DFT results

PBE0 predicts that Sr23BeZr4O32 (Cm) has a mean atomic volume of 17 A^3/atom.